When H interstitial in amorphous Ga-Zn-O (Ga:Zn = 1:1) (Fermi level at the conduction band minimum, against ½H2) is calculated with HISS (remark: a learned potential made the glass; the activation energy is too high, to judge by measurements), the standard deviation across samples of the minimum formation energy plus long-range diffusion barrier, charge +1 is 0.07 eV.

We ran HSE06 (relaxed in HSE06) on H interstitial in low-density amorphous InGaZnO$_4$ (5.24 g/cm³) (Fermi level at the conduction band minimum, against ½H2) (remark: a learned potential made the glass; the activation energy is too high, to judge by measurements) and found that its standard deviation across samples of the minimum formation energy plus long-range diffusion barrier, charge +1 is 0.14 eV.